Calculated properties

Calculations on substitutional Pt on the W site in amorphous W₅₀Si₂₀N₃₀ (average over sites) with r2SCAN (remark: not checked against measurements; a learned potential made the glass; only 2 sites gave a value; sites were chosen for an easy hop of the host's atom) yield a binding energy to a neighbouring W vacancy (positive if they attract) of 0.21 eV and an activation energy of the vacancy hop relative to W's own (barrier difference less binding) of -1.17 eV.
Calculations on Ru on W's site in amorphous WN (mean over sites) with RPBE on r²SCAN geometries (remark: not checked against measurements; a learned potential made the glass; sites were chosen for an easy hop of the host's atom) yield a binding energy to a neighbouring W vacancy (positive if they attract) of -0.26 eV and an activation energy of the vacancy hop relative to W's own (barrier difference less binding) of -0.13 eV.
With r2SCAN, we obtain for substitutional Sn on the W site in amorphous W₂C (average over sites) (remark: not checked against measurements; a learned potential made the glass; only 1 site gave a value; sites were chosen for an easy hop of the host's atom) a binding energy to a neighbouring W vacancy (positive if they attract) of -0.64 eV.
Calculations on Na on W's site in amorphous W36Si14N50 (mean over sites) with r2SCAN (remark: not checked against measurements; a learned potential made the glass; only 1 site gave a value; sites were chosen for an easy hop of the host's atom) yield a binding energy to a neighbouring W vacancy (positive if they attract) of 0.52 eV and an activation energy of the vacancy hop relative to W's own (barrier difference less binding) of -0.90 eV.
With PBEsol on r²SCAN geometries, we obtain for Ga on W's site in amorphous W50Si20N30 (mean over sites) (remark: not checked against measurements; a learned potential made the glass; some hops differ from the host atom's; only 2 sites gave a value; sites were chosen for an easy hop of the host's atom) a binding energy to a neighbouring W vacancy (positive if they attract) of 0.34 eV and an activation energy of the vacancy hop relative to W's own (barrier difference less binding) of -1.74 eV.